DFT results

We ran PBEsol+DMFT on IrMn in P4/mmm (+1.5% equibiaxial strain in (001)) and found that its maximum dynamically screened moment of a d shell in the paramagnetic state is 2.250 Bohr magnetons and its largest equal-time local magnetic moment of any d shell is 2.865 Bohr magnetons.
We ran PBEsol+DMFT on Co₄Ni in Immm ((100) in-plane biaxial strain of +1.6%, no out-of-plane cell relaxation) and found that its maximum dynamically screened moment of a d shell in the paramagnetic state is 1.013 Bohr magnetons, its largest equal-time local magnetic moment of any d shell is 1.686 Bohr magnetons and its mass enhancement factor is 2.606.
When Ca2Co2N3 in C2/m (at 5 GPa) is calculated with PBEsol+DMFT, the maximum dynamically screened moment of a d shell in the paramagnetic state is 0.435 Bohr magnetons, the largest equal-time local magnetic moment of any d shell is 1.645 Bohr magnetons and the mass enhancement factor is 1.540.
When Mn₂Ag₂AsS₆ in C2/m (C2/m-ordered, unlike-pair fraction 67%) is calculated with PBEsol+DMFT (remark: not the ground state), the maximum dynamically screened moment of a d shell in the paramagnetic state is 2.032 Bohr magnetons and the largest equal-time local magnetic moment of any d shell is 2.522 Bohr magnetons.
When Rh₂Pt₇ in Fmmm is calculated with PBEsol+DMFT, the maximum dynamically screened moment of a d shell in the paramagnetic state is 0.285 Bohr magnetons, the largest equal-time local magnetic moment of any d shell is 1.309 Bohr magnetons and the mass enhancement factor is 1.106.
When Fe₈GaN₄ in I4/m is calculated with PBEsol+DMFT, the maximum dynamically screened moment of a d shell in the paramagnetic state is 1.526 Bohr magnetons, the largest equal-time local magnetic moment of any d shell is 2.344 Bohr magnetons and the mass enhancement factor is 2.919.
We ran PBEsol+DMFT on Sr₂Rh₄NiP₃ in P-4m2 (+1% equibiaxial strain in (100)) and found that its maximum dynamically screened moment of a d shell in the paramagnetic state is 0.246 Bohr magnetons, its largest equal-time local magnetic moment of any d shell is 1.190 Bohr magnetons and its mass enhancement factor is 1.348.
We ran PBEsol+DMFT on Sc₃Ag₃VS₈ in R-3m and found that its maximum dynamically screened moment of a d shell in the paramagnetic state is 1.294 Bohr magnetons, its largest equal-time local magnetic moment of any d shell is 2.008 Bohr magnetons and its mass enhancement factor is 2.090.
We ran PBEsol+DMFT on VSiP in P4/nmm (on the lattice of TaSiP) and found that its maximum dynamically screened moment of a d shell in the paramagnetic state is 0.136 Bohr magnetons, its largest equal-time local magnetic moment of any d shell is 1.839 Bohr magnetons and its mass enhancement factor is 1.206.
We ran PBEsol+DMFT on CrO₂ in R3m and found that its maximum dynamically screened moment of a d shell in the paramagnetic state is 0.000 Bohr magnetons and its largest equal-time local magnetic moment of any d shell is 1.758 Bohr magnetons.
When NbO₂ in Fm-3m is calculated with PBEsol+DMFT, the maximum dynamically screened moment of a d shell in the paramagnetic state is 0.897 Bohr magnetons and the largest equal-time local magnetic moment of any d shell is 1.481 Bohr magnetons.
We ran PBEsol+DMFT on ZrNiAs in Cmcm (+0.8% biaxial strain in the (001) plane) and found that its maximum dynamically screened moment of a d shell in the paramagnetic state is 0.069 Bohr magnetons, its largest equal-time local magnetic moment of any d shell is 1.043 Bohr magnetons and its mass enhancement factor is 1.115.